Calculated properties

[DFT-HSE06] 3C-GaP, O–Zn defect pair (O_{P}–Zn_{Ga}), in its lowest form at each charge (remark: the pair may not be bound; not checked against measurements): ε(0/-2) − E_VBM at ΔV/V = -1.5% (hydrostatic) = 1.960 eV, ε(0/-2) − E_VBM at ΔV/V = +1.5% (hydrostatic) = 1.975 eV, (0/-2) transition level above the valence band maximum under -2% biaxial (001) in-plane strain, for the lowest-energy orientation = 1.777 eV, (0/-2) transition level above the valence band maximum under +2% biaxial (001) in-plane strain, for the lowest-energy orientation = 1.794 eV, Fermi level above EV at which the stable charge state changes between 0 and -2, for the lowest-energy defect orientation at -1% strain under uniaxial stress along [110] = 1.897 eV, Fermi level above EV at which the stable charge state changes between 0 and -2, for the lowest-energy defect orientation at +1% strain under uniaxial stress along [110] = 1.906 eV
[DFT-HSE06] HfZrO4 (No. 7), Al–Y defect pair (Al_{Zr}–Y_{Hf}), an ordered alloy, in its lowest form at each charge (remark: its two charges lie on unlike sites or axes; not checked against measurements): ε(0/-2) − E_VBM at ΔV/V = -1.5% (hydrostatic) = 1.476 eV, ε(0/-2) − E_VBM at ΔV/V = +1.5% (hydrostatic) = 1.505 eV, thermodynamic transition level ε(0/-2) relative to the valence band maximum under +2% biaxial strain in the (001) plane = 1.493 eV, ε(0/-2) − E_VBM under [100] uniaxial stress at +1% strain = 1.484 eV
[DFT-HSE06] w-AlN, Ge–S defect pair (Ge_{Al}–S_{N}), in its lowest form at each charge (remark: not checked against measurements): ε(0/-1) − E_VBM at ΔV/V = -1.5% (hydrostatic) = 5.331 eV, ε(0/-1) − E_VBM at ΔV/V = +1.5% (hydrostatic) = 5.157 eV, thermodynamic transition level ε(0/-1) relative to the valence band maximum under -2% biaxial strain in the (001) plane = 5.517 eV, thermodynamic transition level ε(0/-1) relative to the valence band maximum under +2% biaxial strain in the (001) plane = 4.909 eV, Fermi level above EV at which the stable charge state changes between 0 and -1, for the lowest-energy defect orientation at -1% strain under uniaxial stress along [100] = 5.276 eV, Fermi level above EV at which the stable charge state changes between 0 and -1, for the lowest-energy defect orientation at +1% strain under uniaxial stress along [100] = 5.175 eV
[DFT-HSE06] α-quartz SiO2 (No. 154), Mg–Na defect pair (Mg_{Si}–Na_{i}), in its lowest form at each charge (remark: the supercell may bias an open shell's anisotropy; depends on the cell's size; not checked against measurements): ε(0/-1) − E_VBM at ΔV/V = -1.5% (hydrostatic) = 2.214 eV, ε(0/-1) − E_VBM at ΔV/V = +1.5% (hydrostatic) = 2.225 eV, thermodynamic transition level ε(0/-1) relative to the valence band maximum under +2% biaxial strain in the (001) plane = 2.196 eV, Fermi level above EV at which the stable charge state changes between 0 and -1, for the lowest-energy defect orientation at -1% strain under uniaxial stress along [100] = 2.226 eV, Fermi level above EV at which the stable charge state changes between 0 and -1, for the lowest-energy defect orientation at +1% strain under uniaxial stress along [100] = 2.213 eV
[DFT-HSE06] monoclinic ZrO2 (No. 14), C–La defect pair (C_{O}–La_{Zr}), in its lowest form at each charge (remark: the supercell may bias an open shell's anisotropy; not checked against measurements): ε(0/-1) − E_VBM at ΔV/V = -1.5% (hydrostatic) = 3.253 eV, ε(0/-1) − E_VBM at ΔV/V = +1.5% (hydrostatic) = 3.319 eV, thermodynamic transition level ε(0/-1) relative to the valence band maximum under +2% biaxial strain in the (001) plane = 3.207 eV, ε(0/-1) − E_VBM under [100] uniaxial stress at -1% strain = 3.277 eV, ε(0/-1) − E_VBM under [100] uniaxial stress at +1% strain = 3.282 eV
[DFT-HSE06] alpha-Al2O3, interstitial Ir atom (Ir_{i}), in its lowest form at each charge (remark: the supercell may bias an open shell's anisotropy; not checked against measurements): ε(+2/+1) − E_VBM at ΔV/V = -1.5% (hydrostatic) = 4.578 eV, ε(+2/+1) − E_VBM at ΔV/V = +1.5% (hydrostatic) = 4.523 eV, thermodynamic transition level ε(+2/+1) relative to the valence band maximum under -2% biaxial strain in the (001) plane = 4.565 eV, thermodynamic transition level ε(+2/+1) relative to the valence band maximum under +2% biaxial strain in the (001) plane = 4.283 eV, Fermi level above EV at which the stable charge state changes between +2 and +1, for the lowest-energy defect orientation at -1% strain under uniaxial stress along [100] = 4.549 eV, Fermi level above EV at which the stable charge state changes between +2 and +1, for the lowest-energy defect orientation at +1% strain under uniaxial stress along [100] = 4.495 eV
[DFT-HSE06] β-Si3N4, B–Ge defect pair (B_{Si}–Ge_{Si}), in its lowest form at each charge (remark: the supercell may bias an open shell's anisotropy; not checked against measurements): ε(0/-1) − E_VBM at ΔV/V = -1.5% (hydrostatic) = 0.838 eV, ε(0/-1) − E_VBM at ΔV/V = +1.5% (hydrostatic) = 0.854 eV, thermodynamic transition level ε(0/-1) relative to the valence band maximum under -2% biaxial strain in the (001) plane = 0.712 eV, thermodynamic transition level ε(0/-1) relative to the valence band maximum under +2% biaxial strain in the (001) plane = 1.013 eV, Fermi level above EV at which the stable charge state changes between 0 and -1, for the lowest-energy defect orientation at -1% strain under uniaxial stress along [100] = 0.827 eV, Fermi level above EV at which the stable charge state changes between 0 and -1, for the lowest-energy defect orientation at +1% strain under uniaxial stress along [100] = 0.873 eV
[DFT-HSE06] monoclinic HfO2, Ba–S defect pair (Ba_{Hf}–S_{O}), in its lowest form at each charge (remark: its two charges lie on unlike sites or axes; not checked against measurements): ε(+2/0) − E_VBM at ΔV/V = -1.5% (hydrostatic) = 2.316 eV, ε(+2/0) − E_VBM at ΔV/V = +1.5% (hydrostatic) = 2.317 eV, thermodynamic transition level ε(+2/0) relative to the valence band maximum under -2% biaxial strain in the (001) plane = 2.410 eV, thermodynamic transition level ε(+2/0) relative to the valence band maximum under +2% biaxial strain in the (001) plane = 2.290 eV, ε(+2/0) − E_VBM under [100] uniaxial stress at -1% strain = 2.334 eV, ε(+2/0) − E_VBM under [100] uniaxial stress at +1% strain = 2.295 eV